Simulation summary

formula & symmetry & method & superconducting critical temperature T$_{c}$ (anisotropic Migdal–Eliashberg) [K] \\
\hline
K$_{2}$MgPb$_{6}$ & No. 164 & anisotropic Eliashberg theory in PBEsol & 1.9 \\